First-principles data

## amorphous MoO3 with 4.1 OH per nm² (a model of molybdenum's native oxide), reaction O-[C3H9Si]* + MoO2Cl2 → O-MoOCl2(O[C3H9Si])* at a full inhibitor layer of (dimethylamino)trimethylsilane (bound by SiMe3(NMe2) + H* → SiC3H9* + C2H7N; 2.7 per nm²), less one molecule per cell,, 1.46 nm² cell
r2SCAN+rVV10 results
remark: not checked against measurements; from a constrained structure, not a true saddle; one patch of a glass that a learned potential made
energy of the transition state with respect to the separated reactants: 1.40 eV
ΔE‡ (from the adsorbed state): 2.37 eV

## the gas-phase reaction Hf(nPr)Cl3 → HfHCl3 + propene
transition-state theory on PBE0-D3(BJ) results
remark: not checked against measurements; the saddle lies below the separated products
log10 k∞ (s⁻¹) at 200 °C: -0.3
log10 k∞ (s⁻¹) at 300 °C: 2.1
log10 k∞ (s⁻¹) at 400 °C: 3.7